Calculated properties

When cubic ZnS (F-43m) with a 1.56% In fraction on the Zn sublattice (4.0×10²⁰ cm⁻³) (periodic array of neutral dopants, at the undoped r2SCAN lattice, site symmetry -43m) is calculated with DFT (r2SCAN) (remark: not checked against measurements), the average In nearest-neighbor distance is 2.597 Å, the magnitude of the In off-centring from the lattice site is 0.00 Å, the magnetic moment per dopant atom is 0.93 μ_B and the mean undoped-host bond length at the substitution site is 2.334 Å.